DFT results

- C16 CuAl2: RPBE//rev-vdW-DF2 formation energy -0.15 eV per atom [measured: formation enthalpy -40.2 kJ/mol (θ)]